First-principles data

Q: What does DFT (LDA) give for NaLaTi₂O₆ (space group P4/mmm)?
A: The conduction-band effective mass is 0.56 m₀.

Task: estimate the rev-vdW-DF2 result for Ge3SiC4 (space group P-6m2) (+1% uniaxial strain along [11-20]).
Answer: conduction-band effective mass 0.36 m₀

Task: estimate the N12 result for MgSe (space group R3m).
Answer: conduction-band effective mass 0.20 m₀

Task: estimate the mTASK result for C₂H₆Zn (space group P2₁/c) (pressurized to 4 GPa).
Answer: conduction-band effective mass 0.85 m₀

Q: What does DFT-PBEsol give for K₆ZnCdH₁₀ (space group I4̄2m) ((001) biaxial strain, ε∥ = +2%, ε⊥ = 0)?
A: The conduction-band effective mass is 0.61 m₀.

Task: estimate the MS1 result for CB₄Cl₆O (space group R3m).
Answer: conduction-band effective mass 2.89 m₀

Task: estimate the DFT-r2SCAN result for monoclinic Y₂O₃ (biaxially strained by +4.5% in the (010) plane).
Answer: conduction-band effective mass 1.15 m₀

Q: What does DFT-r2SCAN give for Ga₅NPAs₃ (space group P1) (ordered, space group P1, 45% unlike pairs)?
A: The conduction-band effective mass is 0.06 m₀.

Q: What does DFT-r2SCAN give for GaAl₄As₅ (space group I4̄m2) (uniaxial strain ε = +2% along [110]) (remark: doubtful)?
A: The conduction-band effective mass is 0.34 m₀.

Task: estimate the WC result for LiHg₂GaSe₄ (space group I4̄).
Answer: conduction-band effective mass 0.09 m₀

Task: estimate the r2SCAN+rVV10 result for ZrSSe (space group Pmn2₁).
Answer: conduction-band effective mass 0.70 m₀

Task: estimate the TPSS result for LaAlTa2O8 (space group I-4).
Answer: conduction-band effective mass 1.67 m₀

Q: What does DFT-PBEsol give for SrCa₃Ge₄O₁₂ (space group Pm)?
A: The conduction-band effective mass is 0.54 m₀.

Task: estimate the DFT-r2SCAN result for SeF₆ (space group Im3̄m) (pressurized to 6 GPa).
Answer: conduction-band effective mass 0.77 m₀

Task: estimate the DFT-r2SCAN result for Li2Ga2SiS6 (space group Cc).
Answer: conduction-band effective mass 0.47 m₀

Task: estimate the r2SCAN+rVV10 result for AuPO2 (space group Pm) (remark: doubtful: the gap is so narrow that the bands may be inverted).
Answer: conduction-band effective mass 0.79 m₀